Calculated properties

compound	symmetry	case	functional	remark	result
SSeW	P-3m1, trigonal	(0001) plane strained biaxially by -2.4%	PBE+D3(BJ)	-	volume 17.9 Å³/atom
BaLa₂O₆Ti	R32, rhombohedral	-	PBE	doubtful	shortest distance from Ba to its first shell of neighbours 2.495 Å; longest distance from Ba to its first shell of neighbours 2.495 Å